Within N12, an Ag substitutional on In in CsCl-type InRh (substituted fraction x = 1/16) is found to have a DOS within ~0.4 eV of EF of 0.431 states/eV per atom.

the (110) Heusler InCu2Mn surface (8.6-Å-thick slab) was studied in SCAN+rVV10, where its magnetic moment equals 1.08 Bohr magnetons per atom.